DFT results

* PtZn2 (P-3m1): PBEsol+SOC electronic density of states near the Fermi level (within about 0.2 eV) 0.420 states/eV per atom